Computed values

| Crystal | Symmetry | Case | Method | Remark | Isotropic hfcc a(³¹P) [MHz] | Axial hyperfine parameter b of phosphorus-31 (with A∥ = a + 2b) [MHz] |
|---|---|---|---|---|---|---|
| α-quartz SiO2 | P3221 | N on O's site next to P on Si's site, charge +1, spin 1/2, about C1 symmetry, nucleus: P with 3 O at 1.53 Å and 1 N at 1.62 Å, part of the defect, 1.62 Å from the atom with the most spin | HSE06 | the isotropic part lacks core polarization | -95.5 | 1.94 |
| InP | - | P vacancy, charge +2, spin 1/2, about C3v symmetry, nucleus: P with 4 In at 2.51 to 2.59 Å, 2.51 Å from the atom with the most spin, mean of 3 alike | r2SCAN on HSE06 geometries | this charge is never the stable one; the isotropic part lacks core polarization | 10.1 | 7.17 |
| beta-Si3N4 | P63/m | P on Si's site next to interstitial O, charge 0, spin 1/2, about Cs symmetry, nucleus: P with 1 O at 1.49 Å and 3 N at 1.66 to 1.69 Å, part of the defect, 3.0 Å from the atom with the most spin | DD-PBE0 on HSE06 geometries | the isotropic part lacks core polarization | -1.03 | 0.87 |
| GaP | - | vacancy-vacancy pair (V_P–V_Ga), charge +2, spin 1, about Cs symmetry, nucleus: P with 4 Ga at 2.36 to 2.37 Å, 3.87 Å from the atom with the most spin | DD-PBE0 on HSE06 geometries | the isotropic part lacks core polarization | 14.6 | 8.01 |
| 4H-SiC | P63mc | P on Si's site next to a vacancy of Si, 4H polytype, charge -1, spin 1, on the hexagonal site of Si and the quasi-cubic site of Si, about Cs symmetry, nucleus: P with 4 C at 1.69 to 1.86 Å, part of the defect, 3.73 Å from the atom with the most spin | HSE06 | the isotropic part lacks core polarization | -1.50 | 0.49 |